First-principles data

## PtRu (P4/mmm)
PET-OMat-S (machine-learned potential) results
energy of mixing from Pt and Ru in the Fm-3m structure: 19.59 meV/atom